## SiO2 on GaN(1-100), Si atom (bonded to 3 O at 1.62 to 1.65 Å and 1 Si at 2.41 Å; 1.3 Å from the defect's centre; 3.6 Å into the amorphous SiO2 from the interface) at an O vacancy (charge 0; 4.3 Å into the amorphous SiO2 from the interface) in a stack
PBEsol ΔSCF on HSE06 geometries results
remark: atoms' shifts narrowly missed their lab check; one small model of the interface; the frozen core made Si's shifts 12% too large in test molecules
core-level shift (CLS) of Si 2p from its mean binding energy inside the pristine (defect-free) amorphous SiO2: -0.73 eV
ΔE_init(Si 2p) relative to the mean binding energy inside defect-free a-SiO2: -0.16 eV
Si 2p CLS, screening part (ref. mean line inside defect-free a-SiO2): -0.57 eV

## nitrided SiO2 on Si0.75Ge0.25(110) strained to Si, Si atom (bonded to 1 O at 1.64 Å and 3 Si at 2.35 to 2.37 Å; bonded to the added O; 1.1 Å into the Si0.75Ge0.25 from the interface) at an N dangling bond (backed by two Si) with O in place of the N (charge 0; 0.1 Å into the amorphous SiO2 from the interface) in a stack
PBEsol ΔSCF on HSE06 geometries results
remark: atoms' shifts narrowly missed their lab check; one small model of the interface; the frozen core made Si's shifts 12% too large in test molecules
ΔE_B(Si 2p) with respect to the mean E_B inside the Si0.75Ge0.25 without the defect: 0.64 eV
silicon 2p chemical shift excluding final-state screening, referred to the average photoemission line inside the Si0.75Ge0.25 without the defect: 0.22 eV
ΔE_B(Si 2p), final-state component, referred to the average line inside the Si0.75Ge0.25 in the defect-free structure: 0.42 eV

## Si(001)–SiO2 interface, Si atom (bonded to 1 O at 1.69 Å and 3 Si at 2.35 to 2.36 Å; 1.8 Å from the defect's centre; 0.7 Å into the Si from the interface) at a regular Si-Si bond with added H (charge -1; 0.3 Å into the amorphous SiO2 from the interface) in a stack
r2SCAN ΔSCF on HSE06 geometries results
remark: atoms' shifts narrowly missed their lab check; one small model of the interface; the passivant doesn't stay bonded at the defect; the frozen core made Si's shifts 12% too large in test molecules
Si 2p core-level shift relative to the same atom in the defect-free structure: -0.41 eV

## monoclinic HfO2(001) on amorphous SiO2, Si atom (bonded to 4 O at 1.59 to 1.81 Å; 3.5 Å from the defect's centre; 1.8 Å into the amorphous SiO2 from the interface) at an O vacancy with added 2 H (charge +4; 0.5 Å into the amorphous SiO2 from the interface) in a stack
HSE06 ΔSCF results
remark: atoms' shifts narrowly missed their lab check; one small model of the interface; atoms move off their sites; the passivant doesn't stay bonded at the defect; the frozen core made Si's shifts 12% too large in test molecules
core-level shift (CLS) of Si 2p from its mean binding energy inside the pristine (defect-free) amorphous SiO2: 1.73 eV

## Al2O3/SiO2/(001) Si heterostructure, Si atom (bonded to 3 Si at 2.40 to 2.46 Å; 0.0 Å from the defect's centre; 0.2 Å into the Si from the Si/SiO2 interface at the channel's upper face) at a Si dangling bond (backed by three Si) (charge -1; 0.2 Å into the Si from the Si/SiO2 interface at the channel's upper face) in a stack
PBEsol ΔSCF on HSE06 geometries results
remark: atoms' shifts narrowly missed their lab check; one small model of the interface; the frozen core made Si's shifts 12% too large in test molecules
Si 2p core-level shift relative to the same atom in the defect-free structure: -1.28 eV
initial-state part of the defect-induced Si 2p BE shift (same atom, with vs. without the defect): -1.06 eV
final-state component of the Si 2p CLS vs. the same atom in the defect-free cell: -0.22 eV

## nitrided SiO2/4H-SiC (polar faces), Si atom (bonded to 3 O at 1.65 to 1.69 Å and 1 Si at 2.56 Å; 1.4 Å from the defect's centre; 5.6 Å into the amorphous SiO2 from the interface at the Si face (0001) of 4H-SiC) at an O vacancy (charge 0; 5.4 Å into the amorphous SiO2 from the interface at the C face (000-1) of 4H-SiC) in a stack
r2SCAN ΔSCF on HSE06 geometries results
remark: atoms' shifts narrowly missed their lab check; one small model of the interface; the frozen core made Si's shifts 12% too large in test molecules
Si 2p core-level shift relative to the same atom in the defect-free structure: -0.56 eV

## pair of Pt(111) electrodes separated by amorphous SiO2, Si atom (bonded to 4 O at 1.61 to 1.62 Å; 4.3 Å into the amorphous SiO2 from the electrode's outer plane) in a stack
LAK ΔSCF on r2SCAN geometries results
remark: atoms' shifts narrowly missed their lab check; one small model of the interface; the stack has a lower, rebuilt form; the shift's zero is unsure by a few tenths of an eV; the frozen core made Si's shifts 12% too large in test molecules
core-level shift (CLS) of Si 2p from its mean binding energy in amorphous SiO2 between 3 and 5.5 Å from the metal: 0.35 eV

## Si(001)–Si4O5N2 interface, Si atom (bonded to 3 O at 1.59 to 1.62 Å and 1 N at 1.70 Å; bonded to the added O; 1.1 Å into the amorphous Si4O5N2 from the interface) at interstitial O (charge 0; 0.5 Å into the Si from the interface) in a stack
r2SCAN ΔSCF on HSE06 geometries results
remark: atoms' shifts narrowly missed their lab check; one small model of the interface; the frozen core made Si's shifts 12% too large in test molecules; includes this model's interface dipole
Si 2p XPS chemical shift from the mean binding energy inside the defect-free silicon: 2.85 eV

## HfO2/SiO2 on strained Si0.75Ge0.25(001) with the in-plane lattice constant of Si, Si atom (bonded to 2 H at 1.48 to 1.49 Å, 1 O at 1.64 Å and 1 Ge at 2.38 Å; bonded to the added H; 0.2 Å into the amorphous SiO2 from the Si0.75Ge0.25/SiO2 interface at the channel's lower face) at interstitial H (charge 0; spin moment 1 μB; 1.4 Å into the amorphous SiO2 from the Si0.75Ge0.25/SiO2 interface at the channel's lower face) in a stack
r2SCAN ΔSCF on HSE06 geometries results
remark: atoms' shifts narrowly missed their lab check; one small model of the interface; the alloy is an ordered stand-in; the mean of any spin-split line; the frozen core made Si's shifts 12% too large in test molecules; includes this model's interface dipole
ΔE_B(Si 2p) with respect to the mean E_B inside the Si0.75Ge0.25 without the defect: 1.29 eV

## Hf0.5Zr0.5O2/SiO2 on Si(001), Si atom (bonded to 4 O at 1.60 to 1.68 Å; 4.1 Å from the defect's centre; 0.9 Å into the amorphous SiO2 from the SiO2/Hf0.5Zr0.5O2 interface nearest the channel's lower face) at interstitial H (charge +1; 1.2 Å into the amorphous SiO2 from the SiO2/Hf0.5Zr0.5O2 interface nearest the channel's lower face) in a stack
PBEsol ΔSCF on HSE06 geometries results
remark: atoms' shifts narrowly missed their lab check; one small model of the interface; a final state kept from drawing electrons into an empty level; the frozen core made Si's shifts 12% too large in test molecules
Si 2p core-level shift relative to the same atom in the defect-free structure: 0.23 eV
initial-state part of the defect-induced Si 2p BE shift (same atom, with vs. without the defect): 0.23 eV
final-state component of the Si 2p CLS vs. the same atom in the defect-free cell: 0.00 eV

## SiO2/Si3N4 interface, Si atom (bonded to 3 O at 1.59 to 1.83 Å and 1 N at 1.67 Å; 2.5 Å from the defect's centre; 1.2 Å into the amorphous SiO2 from the interface) at an O vacancy (charge +2; 0.2 Å into the amorphous SiO2 from the interface) in a stack
HSE06 ΔSCF results
remark: atoms' shifts narrowly missed their lab check; one small model of the interface; the defect has rebonded away from its first site; the frozen core made Si's shifts 12% too large in test molecules; includes this model's interface dipole
core-level shift (CLS) of Si 2p from its mean binding energy inside the pristine (defect-free) amorphous Si3N4: 3.22 eV

## amorphous SiO2 on single-layer MoS2, Si atom (bonded to 4 O at 1.58 to 1.76 Å; 2.3 Å from the defect's centre; 2.9 Å into the amorphous SiO2 from the interface) at an O vacancy (charge +2; 2.7 Å into the amorphous SiO2 from the interface) in a stack
r2SCAN ΔSCF on HSE06+D3(BJ) geometries results
remark: atoms' shifts narrowly missed their lab check; one small model of the interface; atoms move off their sites; not converged with the cell's size; the frozen core made Si's shifts 12% too large in test molecules
Si 2p core-level shift relative to the same atom in the defect-free structure: 1.40 eV

## Si(001)–HfO2 interface, Si atom (bonded to 1 O at 1.62 Å, 1 N at 1.84 Å and 2 Si at 2.41 to 2.44 Å; bonded to the added N; 0.8 Å into the Si from the interface) at a Si dangling bond (backed by three Si) with N in place of the Si (charge 0; 1.2 Å into the Si from the interface) in a stack
r2SCAN ΔSCF on HSE06 geometries results
remark: atoms' shifts narrowly missed their lab check; one small model of the interface; the frozen core made Si's shifts 12% too large in test molecules
Si 2p XPS chemical shift from the mean binding energy inside the defect-free silicon: 1.25 eV

## amorphous Hf0.5Zr0.5O2/amorphous SiO2 heterostructure, Si atom (bonded to 4 O at 1.58 to 1.70 Å; 2.3 Å from the defect's centre; 0.9 Å into the amorphous SiO2 from the interface) at interstitial H (charge +1; 1.7 Å into the amorphous SiO2 from the interface) in a stack
HSE06 ΔSCF results
remark: atoms' shifts narrowly missed their lab check; one small model of the interface; the frozen core made Si's shifts 12% too large in test molecules
Si 2p core-level shift relative to the same atom in the defect-free structure: 1.08 eV

## Si3N4 on the polar faces of Al0.25Ga0.75N, Si atom (bonded to 4 N at 1.73 to 1.80 Å; 1.8 Å from the defect's centre; 1.2 Å into the amorphous Si3N4 from the interface at the N face (000-1) of Al0.25Ga0.75N) at an N dangling bond (backed by two Ga and one Al) (charge +1; 0.6 Å into the Al0.25Ga0.75N from the interface at the N face (000-1) of Al0.25Ga0.75N) in a stack
r2SCAN ΔSCF on HSE06 geometries results
remark: atoms' shifts narrowly missed their lab check; one small model of the interface; the defect has rebonded away from its first site; the frozen core made Si's shifts 12% too large in test molecules
core-level shift (CLS) of Si 2p from its mean binding energy inside the pristine (defect-free) amorphous Si3N4: 0.58 eV

## ZrO2/SiO2 on Si(001), Si atom (bonded to 4 Si at 2.35 Å; 2.7 Å from the defect's centre; 7.1 Å into the Si from the Si/SiO2 interface at the channel's lower face) at interstitial H (charge -1; 7.4 Å into the Si from the Si/SiO2 interface at the channel's lower face) in a stack
PBEsol ΔSCF on HSE06 geometries results
remark: atoms' shifts narrowly missed their lab check; one small model of the interface; the frozen core made Si's shifts 12% too large in test molecules
Si 2p core-level shift relative to the same atom in the defect-free structure: -0.38 eV
initial-state part of the defect-induced Si 2p BE shift (same atom, with vs. without the defect): -0.35 eV
final-state component of the Si 2p CLS vs. the same atom in the defect-free cell: -0.03 eV

## heterostructure of Al2O3 on 4H-SiC with (0001) substrate orientation, Si atom (bonded to 1 H at 1.76 Å and 3 C at 1.83 to 1.87 Å; bonded to the added H; 6.1 Å into the 4H-SiC from the interface at the Si face (0001) of 4H-SiC) at interstitial H (charge +1; 4.6 Å into the 4H-SiC from the interface at the Si face (0001) of 4H-SiC) in a stack
r2SCAN ΔSCF on HSE06 geometries results
remark: atoms' shifts narrowly missed their lab check; one small model of the interface; the frozen core made Si's shifts 12% too large in test molecules
ΔBE(Si 2p) vs. the interior average of defect-free 4H-SiC: 1.11 eV

## amorphous SiO2/amorphous InGaZnO4 heterostructure, Si atom (bonded to 3 O at 1.56 to 1.59 Å; 4.1 Å from the defect's centre; 0.6 Å into the amorphous SiO2 from the interface) at an O vacancy with added S (charge +6; 2.8 Å into the amorphous InGaZnO4 from the interface) in a stack
PBEsol ΔSCF on HSE06 geometries results
remark: atoms' shifts narrowly missed their lab check; one small model of the interface; includes a wider rearrangement of the stack; an unsure alignment; atoms move off their sites; the passivant doesn't stay bonded at the defect; the frozen core made Si's shifts 12% too large in test molecules
Si 2p core-level shift relative to the same atom in the defect-free structure: 1.65 eV
initial-state part of the defect-induced Si 2p BE shift (same atom, with vs. without the defect): 1.65 eV
final-state component of the Si 2p CLS vs. the same atom in the defect-free cell: 0.00 eV

## GaN capped with Si3N4 on its polar surfaces, Si atom (bonded to 4 N at 1.72 to 1.94 Å; 0.0 Å from the defect's centre; 0.6 Å into the amorphous Si3N4 from the interface at the N face (000-1) of GaN) at a Si dangling bond (backed by three N) (charge +1; 0.6 Å into the amorphous Si3N4 from the interface at the N face (000-1) of GaN) in a stack
PBEsol ΔSCF on HSE06 geometries results
remark: atoms' shifts narrowly missed their lab check; one small model of the interface; the frozen core made Si's shifts 12% too large in test molecules
core-level shift (CLS) of Si 2p from its mean binding energy inside the pristine (defect-free) amorphous Si3N4: 0.71 eV
ΔE_init(Si 2p) relative to the mean binding energy inside defect-free a-Si3N4: 0.91 eV
Si 2p CLS, screening part (ref. mean line inside defect-free a-Si3N4): -0.20 eV

## amorphous Al2O3/amorphous SiO2 heterostructure, Si atom (bonded to 3 O at 1.63 to 1.67 Å and 1 Si at 2.37 Å; 1.4 Å from the defect's centre; 2.5 Å into the amorphous SiO2 from the interface) at an O vacancy (charge 0; 3.1 Å into the amorphous SiO2 from the interface) in a stack
r2SCAN ΔSCF on HSE06 geometries results
remark: atoms' shifts narrowly missed their lab check; one small model of the interface; the frozen core made Si's shifts 12% too large in test molecules
Si 2p core-level shift relative to the same atom in the defect-free structure: -0.69 eV

## 4H-SiC, Pd incorporated on the Si sublattice, 4H polytype, charge +2, on the Si site with 4 C at 1.89 to 1.90 Å, atom: Si with 4 C at 1.87 to 1.90 Å, 3.1 Å from the defect
HSE06 ΔSCF on r2SCAN geometries results
remark: such values missed their lab check; the frozen core may make Si's shifts 10 to 20% too large
Si 2p XPS chemical shift vs. the equivalent site in the defect-free crystal: 0.79 eV
ΔE_B(Si 2p) relative to the perfect-crystal Si site average: 0.81 eV